Computed values

[PBEsol] CoIr₃Ge₄ (space group #6): compression modulus = 182 GPa
[r2SCAN] Mg₂PdAg (space group #225): compression modulus = 87 GPa
[PBEsol] Cs₂Na₂HgAs₂ (space group #166): compression modulus = 15 GPa
[PBEsol] Ti₃NbCN₃ (space group #99): compression modulus = 301 GPa